First-principles data

- IrAgPtNiAl₄ in Pmmm: rMS-RPBEl DOS within ~0.2 eV of EF 0.318 states/eV per atom
- ordered Cu₃Si₀.₅Ge₀.₅ in Pmm2, -3% uniaxial strain parallel to [100]: WC DOS within ~0.2 eV of EF 0.274 states/eV per atom
- SrAlGe in P-6m2: LDA+SOC DOS within ~0.2 eV of EF 0.416 states/eV per atom, mean magnitude of the group velocity on the Fermi surface 5.924 10⁵ m/s
- Ir₄AgCu in Amm2: r²SCAN DOS within ~0.2 eV of EF 1.160 states/eV per atom
- Mn₃Fe₃Pt₂Ni₂ in P4mm, pressurized to 1.5 GPa: HSE06 DOS within ~0.2 eV of EF 0.309 states/eV per atom, spin polarization near the Fermi level -29.36 %, largest local magnetic moment (spin contribution) 4.073 μB
- Sn₈Pb in I4/mmm: LDA (remark: doubtful) DOS within ~0.2 eV of EF 0.502 states/eV per atom
- ordered Y₂S₀.₅Se₂.₅ in C2/m, same cell size and shape as Sc₄SSe₅: AM05 DOS within ~0.2 eV of EF 0.174 states/eV per atom
- Ru₄Ni₅Pt in Amm2: r²SCAN DOS within ~0.2 eV of EF 1.309 states/eV per atom
- Co₂Pt₃Cu₂ in R3m: rMS-RPBEl DOS within ~0.2 eV of EF 0.657 states/eV per atom, spin polarization near the Fermi level -38.21 %, largest local magnetic moment (spin contribution) 1.972 μB
- IrSn2 in Fm-3m, -1.5% biaxial strain in the (110) plane: HSE12s DOS within ~0.2 eV of EF 0.341 states/eV per atom, mean magnitude of the group velocity on the Fermi surface 8.847 10⁵ m/s
- TaNiGa2 in P4/mmm: HSE06 DOS within ~0.2 eV of EF 0.337 states/eV per atom
- TaMoAuAl₅ in Pmm2, +1% isotropic strain within the (100) plane: r2SCAN+SOC DOS within ~0.2 eV of EF 0.273 states/eV per atom
- Nb8Ru in I4/mmm, +1% uniaxial strain along [100], other dimensions held: SG4 DOS within ~0.2 eV of EF 1.026 states/eV per atom
- B19 MoRh, -2.4% uniaxial strain parallel to [100]: r²SCAN DOS within ~0.2 eV of EF 0.802 states/eV per atom, mean magnitude of the group velocity on the Fermi surface 4.946 10⁵ m/s, strain energy 12.17 meV per atom, uniaxial stress (tension positive) -10.99 GPa
- Co₆SiSb in P4/mmm, -2.25% [001] uniaxial strain, lateral dimensions fixed: r²SCAN DOS within ~0.2 eV of EF 0.861 states/eV per atom, spin polarization near the Fermi level -71.79 %, largest local magnetic moment (spin contribution) 1.835 μB
- La₂Ru₂CPb₂ in C2/m, pressurized to 2 GPa: r2SCAN+rVV10 DOS within ~0.2 eV of EF 0.516 states/eV per atom
- PdPtLiZn in I4/mmm: vdW-DF2 DOS within ~0.2 eV of EF 0.222 states/eV per atom
- Ti₆MgS₂ in P6̄2m: vdW-DF DOS within ~0.2 eV of EF 0.564 states/eV per atom
- PrCoSi in P4/nmm: HSE06 (remark: doubtful: the cells may be in different spin or electronic states, so their differences needn't come from the stated change) DOS within ~0.2 eV of EF 0.306 states/eV per atom, spin polarization near the Fermi level 24.18 %
- Ti₃Mo in Cmcm: PBEsol (remark: doubtful: the average over energy may be far from the value at the Fermi level itself, and can even change the other way) DOS within ~0.2 eV of EF 1.416 states/eV per atom
- AlB2 in P6/mmm, +1.2% shear strain between [11-20] and [1-100]: r²SCAN DOS within ~0.2 eV of EF 0.116 states/eV per atom, strain energy 0.986 meV per atom, τ_shear 3.094 GPa
- Cs₂RhCl₅ in P4/mmm: revTPSS DOS within ~0.2 eV of EF 0.776 states/eV per atom, largest local magnetic moment (spin contribution) 0.240 μB
- Mg2PtPd3 in Cmmm, +1.5% biaxial strain in the (001) plane: r2SCAN+SOC DOS within ~0.2 eV of EF 0.411 states/eV per atom, strain energy 2.155 meV per atom, direction-averaged in-plane stress σip (positive for tension) 1.450 GPa
- Ru₃CuAl₆ in P3m1: PBEsol DOS within ~0.2 eV of EF 0.497 states/eV per atom